Calculated properties

Calculations on neutral aluminum on the indium site (AlIn) (site 2 of 2) in In2GaAl2As5 (Cm) (30-atom cell) with GGA-PBEsol yield a mean outward relaxation of the nearest neighbours around the defect of -0.135 Å and a largest displacement of a host atom of 0.159 Å.

With r²SCAN, we obtain for neutral calcium on the palladium site (CaPd) (next to 6 Ca and 3 Pb) in CaPdPb (P-62m) (27-atom cell) a mean outward relaxation of the nearest neighbours around the defect of 0.184 Å and a largest displacement of a host atom of 0.487 Å.